Calculated properties

- low-density amorphous InGaZnO₄ (5.24 g/cm³), O atom (of a hydroxyl; neighbours Ga at 2.02 Å (which has 5 O), In at 2.06 Å (5 O); H at 0.981 Å; 0.98 Å from the defect) at interstitial H (charge +1; as a hydroxyl; nearest metals Ga at 2.5 Å, Ga at 2.6 Å, Zn at 2.6 Å, In at 2.7 Å and Ga at 2.9 Å): r²SCAN with half a core hole (remark: such values missed their lab check; a learned potential made the glass) O K-edge XANES onset shift (same atom, with defect minus without) 2.07 eV, O K-edge absorption centroid shift relative to the same atom without the defect 1.49 eV